Sr2Zn5Al3 (space group P-4m2) | r2SCAN | bulk resistivity times mean free path along the axis where the product is largest 20.2 ×10⁻¹⁶ Ω m²
VPd$_{9}$Sb$_{2}$ (space group P4/mmm, tetragonal) | r2SCAN | atomic volume 15.7 Å³ per atom
Pd5Ga2Sn (space group I4/mcm) | r2SCAN | total DOS at the Fermi energy calculated with SOC 0.34 per eV per atom
disodium disulfate (space group P$\bar{1}$, triclinic) | r2SCAN | single-crystal elastic constant C45 -6.3 GPa | single-crystal elastic constant C46 0.0 GPa | single-crystal elastic constant C56 2.3 GPa